| crystal | symmetry | theory | result |
|---|---|---|---|
| tetragonal Ba3Ag | P4/mmm, no. 123 | r2SCAN meta-GGA | ratio of bulk modulus to shear modulus 1.69; longitudinal wave velocity 2.34 km/s; S-wave velocity VS 1.34 km/s; average sound speed v_avg 1.49 km/s; Debye temp. 121 K; lower limit of lattice thermal conductivity 0.21 W m⁻¹ K⁻¹ |
| tetragonal Y2Cu4P5 | I4/mmm, no. 139 | r2SCAN meta-GGA | volume-normalized absorption cross section of a small nanosphere in water (400–700 nm) 20 μm²/μm³; volume-normalized absorption cross section of a small nanosphere in water (700–1350 nm) 6.8 μm²/μm³ |
| orthorhombic Fr2PdP2 | Cmcm, no. 63 | r2SCAN+rVV10 shifted to the HSE06 gap | calculated absorption edge offset above Eg 0.67 eV; photon energy at which the direct absorption coefficient reaches 10 μm⁻¹ 2.17 eV; direct absorption coefficient at 589 nm 3.2 per μm; ideal solar cell efficiency for a 0.5 μm thick absorber with direct absorption only 13.2 % |
| triclinic SrCuH2F8 | P-1, no. 2 | r2SCAN shifted to the HSE06 gap | index of refraction at 589 nm along a principal axis tilted 18° from b 1.72; index of refraction at 589 nm for light polarized 18° from the c-axis 1.82; refractive index at 589 nm in a direction 25° from the a axis 1.89 |